Simulation summary

PBE predicts that Os₂B₃C in #31 has a density of states within about 0.4 eV of the Fermi energy of 0.374 states/eV per atom.

vdW-DF-cx predicts that InB₅P₆ in #38 has a density of states within about 0.4 eV of the Fermi energy of 0.095 states/eV per atom.

PBE gives TiW₂NbO₈ in #47 (+2% uniaxial strain along [010]) a density of states within about 0.4 eV of the Fermi energy of 0.479 states/eV per atom, a strain energy Es of 6.412 meV/atom and a tension-positive uniaxial stress of 9.156 GPa.

PBE+D3(BJ) gives CrVS₄ in #10 (-3% biaxial strain in the (001) plane) (remark: doubtful) a density of states within about 0.4 eV of the Fermi energy of 0.484 states/eV per atom and a strain energy Es of 15.00 meV/atom.

PBEsol gives CoPt3Ni2Cu6 in Pmm2 (-1.2% biaxial strain in the (100) plane) a density of states within about 0.4 eV of the Fermi energy of 0.822 states/eV per atom, a spin polarization near the Fermi level of -23.01 %, a largest local magnetic moment (spin contribution) of 1.596 μ_B, a strain energy Es of 3.536 meV/atom and an average in-plane stress (tensile positive) of -3.583 GPa.

rev-vdW-DF2 predicts that PdSe₂ (palladium diselenide) in #205 (-1.2% uniaxial strain along [001]) has a density of states within about 0.4 eV of the Fermi energy of 0.565 states/eV per atom, a strain energy Es of 0.412 meV/atom and a tension-positive uniaxial stress of -0.631 GPa.

PBEsol gives Ti2CdSi in Imma a density of states within about 0.4 eV of the Fermi energy of 0.835 states/eV per atom, a maximum zone-centre phonon frequency ω_max of the modelled cell of 330.3 cm-1 and an energy difference ΔE with respect to the Pmmm ordered configuration of -2.093 meV/atom.

optB88-vdW predicts that Fe₂Co₃PtNi₆ in #6 (+2% biaxial strain in the (010) plane) has a density of states within about 0.4 eV of the Fermi energy of 1.075 states/eV per atom, a spin polarization near the Fermi level of -52.41 % and a largest local magnetic moment (spin contribution) of 2.798 μ_B.

r2SCAN gives Ni₅AgIn₆ in #47 (+1.5% shear strain between [100] and [010]) a density of states within about 0.4 eV of the Fermi energy of 0.502 states/eV per atom.

PBE predicts that BaW6O18 in P6mm has a density of states within about 0.4 eV of the Fermi energy of 0.154 states/eV per atom.

LDA gives cubic ferrosoferric oxide a density of states within about 0.4 eV of the Fermi energy of 0.464 states/eV per atom, a spin polarization near the Fermi level of -78.43 % and a largest local magnetic moment (spin contribution) of 3.694 μ_B. Measurements on it find an ordered moment of 4 μB (powder, for Fe, 298 K, A (tetrahedral) site, room temperature uncertain).

r2SCAN gives TaHfN₂ in #156 (on the lattice of TaNbN2) a density of states within about 0.4 eV of the Fermi energy of 0.559 states/eV per atom.

LDA predicts that TaNbW2S8 in Pmm2 has a density of states within about 0.4 eV of the Fermi energy of 0.347 states/eV per atom.

r2SCAN predicts that pyrite iridium(IV) selenide has a density of states within about 0.4 eV of the Fermi energy of 0.704 states/eV per atom.

LDA gives Ta3AlC2 in P63/mmc a density of states within about 0.4 eV of the Fermi energy of 0.210 states/eV per atom.

PBEsol predicts that Al4HfZrC5 in R3m (+1.5% biaxial strain in the (0001) plane) has a density of states within about 0.4 eV of the Fermi energy of 0.167 states/eV per atom, a strain energy Es of 7.646 meV/atom and an average in-plane stress (tensile positive) of 6.776 GPa.

PBE+D3(BJ) predicts that WMoS4 in Pm (-2.4% biaxial strain in the (001) plane) has a density of states within about 0.4 eV of the Fermi energy of 0.292 states/eV per atom, a strain energy Es of 15.45 meV/atom and an average in-plane stress (tensile positive) of -5.755 GPa.

r2SCAN gives Ta₃WSi₈ in #5 a density of states within about 0.4 eV of the Fermi energy of 0.420 states/eV per atom.

LDA predicts that Zr₃Al₃C₅ in #194 (+2% biaxial strain in the (0001) plane) has a density of states within about 0.4 eV of the Fermi energy of 0.101 states/eV per atom.

PBEsol predicts that TaCoAl₂ in #69 (-1.6% uniaxial strain along [010]) has a density of states within about 0.4 eV of the Fermi energy of 0.943 states/eV per atom, a largest local magnetic moment (spin contribution) of 0.933 μ_B, a strain energy Es of 2.760 meV/atom and a tension-positive uniaxial stress of -3.961 GPa.

PBE gives Mn₃ZnC in #221 (spins alternating (111) planes) a density of states within about 0.4 eV of the Fermi energy of 0.892 states/eV per atom and a largest local magnetic moment (spin contribution) of 1.667 μ_B. Experimentally, Mn3ZnC (cubic, Pm-3m) has an ordered moment of 1.6 μB (for Mn, ferromagnetic cubic phase, between 233 K and 380 K).

optB86b-vdW gives W3ReSe8 in P-6m2 (+1.6% uniaxial strain along [11-20]) a density of states within about 0.4 eV of the Fermi energy of 0.253 states/eV per atom, a spin polarization near the Fermi level of 11.52 % and a largest local magnetic moment (spin contribution) of 0.295 μ_B.

PBEsol gives Ti₄GeSi₇ in #5 (-1.5% uniaxial strain along [001]) a density of states within about 0.4 eV of the Fermi energy of 0.337 states/eV per atom, a strain energy Es of 4.063 meV/atom and a tension-positive uniaxial stress of -6.269 GPa.

r2SCAN gives HfTaNb2N4 in P-6m2 (P-6m2 order with 20% unlike pairs) a density of states within about 0.4 eV of the Fermi energy of 0.254 states/eV per atom and an energy relative to the P6̄m2 ordering with 40% unlike pairs of -0.841 meV/atom.